[LDA] TiPt3S4Se4 (P3m1, #156), at a pressure of 1 GPa: calculated band gap = 0.0 eV
[DD-PBE0] AlSH (P1), on the lattice of GaSH: calculated band gap = 3.3 eV
[HSE06] ZrTi2Mo (P4/mmm): calculated band gap = 0.0 eV
[HSE06] CaO (calcium oxide) (P63/mmc, #194): calculated band gap = 4.8 eV [lab value: CaO (Fm-3m): band gap 6.9 eV (direct, from optical data)]